DFT results

With GGA-PBE, we obtain for ScGaAlN3 (space group Imm2) (+1% biaxial strain in the (001) plane) a lowest optical phonon at the zone centre (negative if imaginary) of 26.70 cm⁻¹, a mean electronic relative permittivity of 8.128 and a long-wavelength refractive index (mean over directions) of 2.851. With GGA-PBEsol, we obtain for Ca2VN3 (space group C2/c) a lowest optical phonon at the zone centre (negative if imaginary) of 78.88 cm⁻¹, a mean electronic relative permittivity of 7.074 and a long-wavelength refractive index (mean over directions) of 2.660. With MACE-MPA-0 (machine-learned potential), we obtain for Fe6ZnSn (space group P2/m) a lowest optical phonon at the zone centre (negative if imaginary) of -28.92 cm⁻¹. With GGA-PBEsol, we obtain for In3GaTe4 (space group I422) a lowest optical phonon at the zone centre (negative if imaginary) of -47.37 cm⁻¹. With PET-OMat-S+D3(BJ) (machine-learned potential), we obtain for FeB2 (iron diboride) (space group Pnma) (-1% biaxial strain in the (010) plane) a lowest optical phonon at the zone centre (negative if imaginary) of 229.0 cm⁻¹. With MACE-MPA-0+D3(BJ) (machine-learned potential), we obtain for In2GaAlO6 (space group R3) a lowest optical phonon at the zone centre (negative if imaginary) of 136.7 cm⁻¹. Calculations on YCr2B6 (space group Immm) with GGA-PBEsol yield a lowest optical phonon at the zone centre (negative if imaginary) of 168.1 cm⁻¹. Calculations on purple plague (gold dialuminide) (+0.8% uniaxial strain along [001]) with GGA-PBE yield a lowest optical phonon at the zone centre (negative if imaginary) of 217.7 cm⁻¹.